Simulation summary

| compound | space group | system | functional | remark | result |
|---|---|---|---|---|---|
| NiPt2Cu5 | Pmmm | - | EAM (force field) | doubtful: it relaxed to a cell whose proportions differ from the given one's by over 8% | bulk modulus K 169 GPa |
| PdSi | Pm-3m | at 3 GPa | PBEsol+DMFT | - | largest persistent d-electron local moment in the paramagnet 0.000 μB; largest instantaneous d-shell magnetic moment 0.748 μB; quasiparticle mass renormalization 1.009 |
| Na2NbVS4 | P-6m2 | - | DFT (PBEsol) | - | reciprocal of the direction-averaged inverse hole effective mass 0.874 mₑ; Voigt–Reuss–Hill shear modulus 53.42 GPa; isotropic Young's modulus in the Voigt–Reuss–Hill (VRH) scheme 131.7 GPa; single-crystal elastic constant C11 170.2 GPa; single-crystal elastic constant C12 50.11 GPa |
| Rb2BaSn2Se4 | C2/m | - | SG4 | - | electron effective mass 0.32 mₑ |